Calculated properties

DD-r²SCAN gives the O–vacancy pair in cubic diamond (C) (spin magnetic moments of 0 and 1 μB in charge states +2 and +1, respectively) (remark: may be a broken-symmetry spin state; such barriers missed their lab check, and real ones can be far lower) a hole capture barrier E$_b$ (classical, CCD, initial charge state q = +1) of 0.01 eV and a hole capture barrier from Marcus theory (initial charge state +1) of 0.01 eV. PBEsol ΔSCF on r²SCAN+rVV10 geometries predicts that an O atom (in C9H24N3O3Zr; bonded to 2 O) of the adsorbed product of the step O-Zr(NEtMe)3* + O3 → O-Zr(NEtMe)2(NMeCHMe-OOOH)* (earlier: Zr(NEtMe)4 binds at O-H and loses NEtMe as HNEtMe) on (101) face of alpha-cristobalite SiO$_2$ carrying 4.9 hydroxyls per square nanometre as single silanols (adsorption density 0.61 nm⁻²) (remark: not checked against measurements; the product may have lower forms; less sure, as electrons probably drifted into a level that the hole pulls down) has an O 1s BE shift relative to gas-phase O$_3$, O bonded to 2 O of -7.09 eV. ωB97X-D3(BJ) gives the entrance-channel complex of the gas-phase Sn(OH)$_2$Cl$_2$ + H$_2$O → Sn(OH)$_3$Cl + HCl protolysis (singlet state) an entropy change from the isolated reactants at 298 K and 1 bar of -159.0 J/(mol K) and a Hirshfeld group charge Q of the atoms originating from the first reactant of -0.20 e. RPBE at r²SCAN's lattice gives a defect pair of O replacing N and Zr replacing Al in wurtzite AlN (charge -2, C1 symmetry, atom: the defect's O, with 3 Al and 1 Zr as neighbours) an Einstein wavenumber ν̃_E in the stiffest direction with the remaining atoms held fixed of 656 cm^-1. DFT (r2SCAN) predicts that orthorhombic ZrO$_2$ in Pca2$_1$, No. 29 (polar o-phase (b < c < a setting), (110)[001] shear, remaining stresses relaxed) has a small-strain shear modulus of 85 GPa. optB88-vdW//rev-vdW-DF2 predicts that chd* → cyclo[CH$_2$CHCHCHCHCH]* + H* on Mo(110) at a PF$_3$ precoverage of 3.6 nm⁻² (1.12 nm² cell, chd: 1,3-cyclohexadiene) (remark: the same calculation in rev-vdW-DF2 missed its lab check on clean surfaces' barriers; any barrier to entering the layer is left out) has an E$_{TS}$ − E(gas-phase reactant) of -2.35 eV. DFT (r2SCAN) gives H interstitial in amorphous In-Mg-O (In:Mg = 5:1) (-1 charge, hydroxyl H on an O linked to In at 2.25, 2.28, 2.30 Å, next O at 1.91 Å from H) (remark: a learned potential made the glass; this method's wavenumbers just missed their lab check) a harmonic wavenumber of the O–H stretching mode of 3278 cm^-1, a R_O-H of 0.988 Å and a Bader charge of H of 0.58 e. rev-vdW-DF2 with HSE06 band edges gives Se replacing N in monoclinic YAl$_3$N$_4$ in Cm, No. 8 (ordered-alloy cell, site 2a, Al coordination number 4, mean distance to these Al atoms 2.02 Å, with elemental reference states as the atomic chemical potentials) (remark: not converged with the cell's size; not checked against measurements) a ΔH$_f$ (E$_F$ = E$_{VBM}$ + E$_g$/2) of -0.03 eV and an energetically most favorable charge state, Fermi level halfway between VBM and CBM of 1 e. a mean-field microkinetic model on rev-vdW-DF2 (worse than guessing on published processes) predicts that W thermal ALD process WOCl$_4$/CH$_3$CH$_2$I/H$_2$ on W(110) (doses: 10 Pa for 2 s then 100 Pa for 10 s then 100 Pa for 10 s, with 5 s purges) (remark: this model missed its lab check; no growth of W; that may be false, as this functional puts deposition too far uphill) has a net W loading per cycle at T = 100 °C of 0.00 atoms/nm² and a net W loading per cycle at T = 200 °C of 0.00 atoms/nm². r²SCAN on r²SCAN+rVV10 geometries gives intact adsorbed HfCp(NMe2)3 on clean CoSi$_2$(111) surface with Si–Co–Si trilayer termination (adsorption density 0.91 nm⁻²) (remark: partly dissociated, with a bond stretched by over 18%) a work function (WF) of the surface with the adsorbed species of 4.17 eV. r²SCAN + T-matrix and Boltzmann transport predicts that the F interstitial in baddeleyite-type HfO$_2$ (defect charge -1, concentration 1e20 cm⁻³, carrier-phonon scattering not included) (remark: this method missed its lab check on dopants that give free carriers; the defect's scattering is probably a little low; the host's anharmonic force constants fit less well than usual) has an average phonon-defect scattering rate at 1.5 THz of 16 ns⁻¹, an average phonon-defect scattering rate at 2 THz of 74 ns⁻¹, an average phonon-defect scattering rate at 3 THz of 56 ns⁻¹, an average phonon-defect scattering rate at 4 THz of 56 ns⁻¹, an average phonon-defect scattering rate at 6 THz of 90 ns⁻¹ and an average phonon-defect scattering rate at 8 THz of 96 ns⁻¹. LAK with a full core hole on r²SCAN geometries predicts that an O atom (neighbours In at 2.16 Å (which has 5 O), In at 2.19 Å (6 O), In at 2.25 Å (6 O), In at 2.26 Å (6 O)) in amorphous InGaZnO_x (In/Ga/Zn molar ratio 5/1/6) (quenched, defect-free, sample ID 6, 1 eV broadening applied, energy calibrant: measured ZnO peak) (remark: not checked against measurements; a learned potential made the glass) has an O K-edge XAS peak cross-section (1st of 2 peaks) of 1.08 Mb and an O K-edge XANES peak height (absolute cross section, 2nd of 2 peaks) of 1.10 Mb. r²SCAN+rVV10 predicts that the reaction Cl(g) → Cl(surface) on initially bare Co(0001), after adsorbing 19.0 Cl per nm² (0.63 nm² cell) (remark: this method missed its lab check; a lower structure may exist; a rebuilt layer, which a real surface needn't reach) has a ΔE$_r$ averaged over coverage from 0 to this value of -3.09 eV. hybrid DFT (HSE06) gives a defect pair of S replacing P and a Ga vacancy in cubic GaP (charge -1, spin 1/2, about Cs symmetry, nucleus: Ga with 4 P at 2.33 to 2.38 Å, 2.33 Å from the atom with the most spin, mean of 2 alike) (remark: the isotropic part lacks core polarization) a principal value of A(⁶⁹Ga) closest to zero of -37.1 MHz, a ⁶⁹Ga A-tensor eigenvalue of intermediate magnitude of -40.6 MHz and a largest-magnitude principal value of the ⁶⁹Ga hyperfine tensor of -42.3 MHz. r²SCAN+rVV10 gives Si(111), with one F on each top Si atom (remark: an idealized termination; a thin slab's edges, which may be those of its other face) a valence band maximum relative to the vacuum level of -6.69 eV. one-shot HSE06 on r²SCAN+rVV10 orbitals and geometries predicts that an unsupported (11$\bar{2}$0)-oriented slab of 12 cation layers from the P-3m1 hexagonal polymorph of La$_2$O$_3$ (3.9 x 3.9 x 6.1 Å reference cell for hkl, uncovered surfaces) (remark: not checked against measurements; the k-mesh can miss a band edge) has an average ionization potential of the two surfaces of 4.80 eV, an electron affinity E$_{vac}$ − E$_C$ (avg. of both sides) of 0.85 eV and a calculated electronic band gap (counting any surface states) of 3.95 eV. DFT (r2SCAN) gives an O atom (bonded to 1 In and 2 Ga; 2.74 Å from the defect) at an O vacancy holding two H (charge 0; as two H on metals; the missing O was bonded to 2 Ga; nearest metals Ga at 1.7 Å, Ga at 1.9 Å, Ga at 2.6 Å, In at 3.4 Å and In at 3.5 Å) in amorphous In-Ga oxide (In:Ga = 1:2) (remark: such values missed their lab check; a learned potential made the glass; includes a lasting rearrangement of the glass) a C_Q(¹⁷O) of 5.48 MHz and an asymmetry parameter η of the electric field gradient tensor of 0.52. harmonic transition-state theory on rev-vdW-DF2 gives the reaction CHCHCCHC* → CHCHCCH* + C* on Rh(100) (remark: this method missed its lab check on barriers) a lg(k$_{fwd}$/s⁻¹) at 200 °C of 3.4, a lg(k$_{fwd}$/s⁻¹) at 300 °C of 5.1, a lg(k$_{fwd}$/s⁻¹) at 400 °C of 6.4 and a base-10 logarithm of the per-site reverse rate constant in s⁻¹ at 300 °C and unit coverages of -3.5. HSE06 on r²SCAN geometries gives a Zn atom (bonded to 4 O; 3.19 Å from the defect) at interstitial H (charge -1; as H on metal; nearest metals Zn at 1.6 Å, Zn at 1.7 Å, Zn at 2.7 Å, In at 2.9 Å and Zn at 3.2 Å) in amorphous In-Zn oxide (In:Zn = 1:3) (remark: such values missed their lab check; a learned potential made the glass; usually not the lowest form at this charge; includes a lasting rearrangement of the glass) a C_Q (e²qQ/h) of ⁶⁷Zn of 17.3 MHz. TASK gives Al on Ga's site near the interface of amorphous Al2O3 on amorphous InGaZnO4 (0.3 Å into the amorphous InGaZnO4 from interface 2, at a site bonded to 5 O) (remark: one site in one model; shallow levels aren't counted) a stable defect charge at E$_F$ − E$_V$ = 0, with E$_V$ that of a-InGaZnO$_4$ of 2 e and a stable charge state with the Fermi level at the conduction band minimum of a-InGaZnO$_4$ of 0.00 e. DFT (r2SCAN) predicts that a Ga atom (bonded to 4 O; to 5 O without the defect; 2.16 Å from the defect) at an O vacancy (charge 0; the missing O was bonded to 2 In and 1 Ga; nearest metals In at 1.5 Å, In at 1.8 Å, Ga at 2.2 Å, In at 3.6 Å and Ga at 3.7 Å) in amorphous InGaZnO_x (In/Ga/Zn molar ratio 3/2/1) (remark: not checked against measurements; a learned potential made the glass; the structure isn't a minimum in HSE06; with the core hole its sign may differ) has an initial-state ΔBE(Ga 1s) vs. the Ga mean in the defect-free film of 0.27 eV and a Ga 1s BE shift (initial state only, same atom, defective minus pristine) of 0.71 eV. PBE0-D3(BJ)//ωB97X-D3(BJ) gives the gas-phase dissociative electron attachment e⁻ + SePhCl → SePh + Cl⁻ (remark: not checked against measurements) a minimum energy thermochemically required for the reaction at 0 K of -1.02 eV. binary-encounter-Bethe (BEB) theory on G0W0 levels//ωB97X-D3(BJ) gives gaseous TiF3(NH3) (name: amminetrifluorotitanium) (remark: not checked against measurements) a Maxwellian-averaged ionization rate coefficient at an electron temperature of 2 eV of 1.5e-16 m³/s, a Maxwellian-averaged ionization rate coefficient at an electron temperature of 3 eV of 1.2e-15 m³/s, a Maxwellian-averaged ionization rate coefficient at an electron temperature of 5 eV of 8.7e-15 m³/s and a Maxwellian-averaged ionization rate coefficient at an electron temperature of 10 eV of 5.4e-14 m³/s. hybrid DFT (HSE06) predicts that Mg on Si's site next to Ti on Si's site in 4H-SiC in P63mc (on the quasi-cubic site of Si and the quasi-cubic site of Si, net spin 2 μB at charge 0 and 1 μB at charge -1) (remark: the spin is unsure; such energies were too low in their lab check) has an E$_{em}$^vert (e⁻ capture, initial q = 0) of 2.20 eV, a vertical optical ionization energy, electron to the conduction band, initial charge state -1 of 2.80 eV, a vertical emission energy for radiative capture of a hole by the defect in charge state -1 of 0.34 eV and an optical ionization energy (vertical) for hole detrapping from charge 0 of 0.94 eV. binary-encounter-Bethe (BEB) theory on G0W0 levels//ωB97X-D3(BJ) predicts that gaseous GeCl3(OSiH3) (name: trichloro(siloxy)germane) (remark: not checked against measurements) has an incident electron energy at maximum ionization cross section of 71 eV. r²SCAN+rVV10 gives the reaction O(g) → O(surface) on O adsorbed on clean Ir(100), coverage 27.2 nm⁻² (1.18 nm^2 surface supercell) (remark: this method missed its lab check; a rebuilt layer, which a real surface needn't reach) a ΔE$_r$ averaged over coverage from 0 to this value of -4.20 eV. DFT (r2SCAN) predicts that an In atom (bonded to 5 O at 2.06 to 2.21 Å) in amorphous In$_2$O$_3$ (a-In$_2$O$_3$) (quenched, defect-free, sample ID 7) (remark: such values missed their lab check, which had only other elements; a learned potential made the glass) has a ¹¹⁵In C_Q of -188 MHz and an asymmetry parameter η of the electric field gradient tensor of 0.55. HSE06 on r²SCAN geometries predicts that an O atom (bonded to 2 In and 1 Zn; 3.14 Å from the defect) at an O vacancy holding two H (charge 0; as two H on metals; the missing O was bonded to 3 In and 1 Zn; nearest metals In at 2.2 Å, Zn at 2.2 Å, In at 2.3 Å, In at 2.5 Å and Ga at 3.2 Å) in amorphous InGaZnO_x (In/Ga/Zn molar ratio 4/1/1) (remark: such values missed their lab check; a learned potential made the glass) has a C_Q(¹⁷O) of 5.70 MHz. r²SCAN on r²SCAN+rVV10 geometries predicts that a surface Mg atom (bonded to 5 O, and to N of the adsorbate; 0.2 Å above the adsorbate-free surface's top heavy atom; one of 3 alike) beside intact adsorbed Zr(NMe2)4 on clean MgO(100) (adsorption density 0.71 nm⁻²) has a Bader charge on Mg in the ground state of 1.68 e, a Q$_{Bader}$ of Mg (final state, incl. core-hole charge) of 2.25 e and a highest minus lowest initial-state Mg 2p3/2 core-level shift (CLS) among like atoms of 0.09 eV. r²SCAN on r²SCAN+rVV10 geometries gives the reaction Al-O + H2 → Al-H + H-O of one molecule with one Al-O bond in non-crystalline Al$_2$SiO$_5$ (at a typical 1.76 Å bond making Al–O–Al angles of 114° and 128°, target Al bonded to 4 O, leaving O to 3 Al) (remark: not checked against measurements; a learned potential made the glass; the search is unsure in glasses with a metal) an energy of the unreacted molecule adjacent to the bond vs. the isolated molecule and guest-free glass of 0.09 eV. rev-vdW-DF2//r²SCAN+rVV10 predicts that the reaction O-H* + SiH3(NiPr2) → O-SiH3* + HNiPr2 (first ligand exchange) on GaAs(110), with one OH on each top Ga and one H on each top As (1.35 nm² cell) (remark: not checked against measurements) has a precursor-state adsorption energy before reaction (negative = bound) of -0.59 eV, an overall reaction energy, from separated reactants to separated products of -0.77 eV, a pre-desorption reaction energy, from separated reactants to adsorbed products of -1.16 eV and an energy cost of desorbing the gaseous product from the surface of 0.39 eV. r²SCAN on r²SCAN+rVV10 geometries gives a free-standing (-111) film of 6 cation layers cut from monoclinic (P21/c) ZrO2 (bare, doped with 1 Ce for Zr per 44 Å² cell, dopants in the second cation layer) (remark: the same calculation in r2SCAN+rVV10 missed its lab check) an E$_{seg}$ of Ce from mid-film, negative = favorable of -0.026 eV per Ce.